Simulation summary

Q: What does HSE give for Ga replacing Ge in Ca$_2$PtGe$_3$ (P6/mmm) (1 in 12) (remark: doubtful: it includes the strain energy of another functional's geometry)?
A: The substitution energy is 0.16 eV.

Task: estimate the r2SCAN+D3(BJ) result for Se replacing Te in ZnSb$_2$Te (R3m) (1 in 7).
Answer: substitution energy -0.47 eV

Task: estimate the GGA-PBEsol result for Zn replacing Mn in Ti$_2$MnIr$_2$CoAl$_2$ (P$\bar{4}$m2) (1 in 4).
Answer: substitution energy 0.68 eV

Q: What does SOGGA give for Si replacing C (next to 3 Ti and 3 Zr) in Zr$_2$Ti$_2$VC$_5$ (R$\bar{3}$m) (1 in 20)?
A: The substitution energy is 2.69 eV.

Q: What does GGA-PBEsol give for Fe replacing Cu in ZrCuGa (Pnma) (1 in 8)?
A: The substitution energy is 0.14 eV.

Task: estimate the LAK result for Ga replacing Ge (site 5 of 5) in GeC (germanium carbide) (P3m1) (1 in 15) (remark: doubtful: it includes the strain energy of another functional's geometry).
Answer: substitution energy 0.86 eV

Q: What does AM05 give for As replacing Sb (next to 4 Ga and 2 Sb) in ordered In$_{0.4}$Ga$_{0.6}$Sb (F222) (1 in 15) (remark: doubtful: it includes the strain energy of another functional's geometry)?
A: The substitution energy is 0.06 eV.

Q: What does GGA-PBEsol give for Cu replacing Au in Ta$_4$AuSiC$_2$ (P$\bar{6}$m2) (1 in 4)?
A: The substitution energy is 0.84 eV.

Q: What does TM give for W replacing Sc in ScRhAu$_2$ (P4/mmm) (1 in 8) (remark: doubtful: it includes the strain energy of another functional's geometry)?
A: The substitution energy is 4.73 eV.

Task: estimate the mBEEF result for Au replacing Zn in La$_4$Ag$_3$Zn (P4/mmm) (1 in 4) (remark: doubtful: it includes the strain energy of another functional's geometry).
Answer: substitution energy -1.17 eV

Q: What does SevenNet-l3i5 (machine-learned potential) give for In replacing Zn (site 1 of 2) in Mg$_2$Hg$_3$Zn$_2$Te$_7$ (P1) (1 in 4)?
A: The substitution energy is 0.31 eV.

Task: estimate the HSE result for P replacing O in BaB$_2$GeO$_6$ (R$\bar{3}$) (1 in 24).
Answer: substitution energy 6.88 eV

Q: What does optB88-vdW give for Ni replacing Mo in powellite (calcium molybdenum oxide) (1 in 4) (remark: doubtful: it includes the strain energy of another functional's geometry)?
A: The substitution energy is 9.83 eV.

Task: estimate the PET-MAD-S 1.6 (machine-learned potential) result for Pb replacing Ga in InGaAsSb (Pmn2$_1$) (1 in 8).
Answer: substitution energy 1.09 eV

Q: What does GGA-PBEsol give for Mg replacing Ag in AuAg$_2$In (I4/mmm) (1 in 18) (remark: doubtful)?
A: The substitution energy is -0.62 eV.

Task: estimate the MS1 result for Br replacing Se (site 1 of 4) in TaWS$_2$Se$_2$ (Pm) (1 in 8) (remark: doubtful: it includes the strain energy of another functional's geometry).
Answer: substitution energy 1.15 eV

Task: estimate the r²SCAN result for Zn substituting for Cu (4-fold site) in Sr3Cu9Al2 (C2/m) (1 in 18).
Answer: substitution energy -0.28 eV

Task: estimate the r2SCAN+D3(BJ) result for Sb replacing Ge (site 5 of 5) in ordered Sn$_{0.3125}$Ge$_{0.3125}$Si$_{0.375}$ (P3m1) (1 in 15).
Answer: substitution energy 0.60 eV

Task: estimate the r²SCAN result for Li replacing Na in NaVO$_2$F$_2$ (P2$_1$) (1 in 4).
Answer: substitution energy -0.03 eV

Task: estimate the SevenNet-0+D3(BJ) (machine-learned potential) result for N substituting for O (site 3 of 4) in Rb4CuSi2O7 (P-1) (1 in 14).
Answer: substitution energy 5.33 eV

Task: estimate the SevenNet-0 (machine-learned potential) result for Fe substituting for V in A15 V3Au (Pm-3n) (1 in 24).
Answer: substitution energy 0.10 eV

Q: What does GGA-PBEsol give for Bi substituting for Sn in CaMgSn (P4/nmm) (1 in 8)?
A: The substitution energy is -0.02 eV.

Task: estimate the r2SCAN+SOC result for K replacing Sr in SrY$_2$Al$_9$ (R$\bar{3}$m) (1 in 4).
Answer: substitution energy 1.37 eV

Q: What does HSE give for Zn replacing In in La$_6$In$_2$C (Fm$\bar{3}$m) (1 in 8)?
A: The substitution energy is 1.42 eV.